Simulation summary

Q: What does hybrid DFT (HSE06) give for tetragonal MgCdBeSnS4 in I-4, #82?
A: The ρ is 3.582 g/cm^3, the average nearest-neighbor distance ⟨dNN⟩ is 2.303 Å, the a-axis length is 5.942 Å, the c is 10.31 Å and the average distance from the Be site to its 4 nearest neighbors is 2.121 Å.

Q: What does DFT-PBEsol give for tetragonal BaVCoP2 (barium vanadium cobalt phosphide) in I-4m2, #119?
A: The ρ is 5.611 g/cm^3, the average nearest-neighbor distance ⟨dNN⟩ is 2.484 Å, the a-axis length is 3.812 Å, the c is 12.59 Å and the average distance from the Ba site to its 20 nearest neighbors is 3.552 Å.